Simulation summary

crystal	symmetry	system	functional	unit-cell parameter a [Å]	unit-cell parameter c [Å]	average bond length at the dopant site (12 nearest neighbors) [Å]	ΔV_atom/V_atom [%]
tetragonal Pt6PdAl	P4/mmm	Pd-site Ni, substituted fraction x = 1/4	r2SCAN meta-GGA	3.898	7.805	2.748	-0.790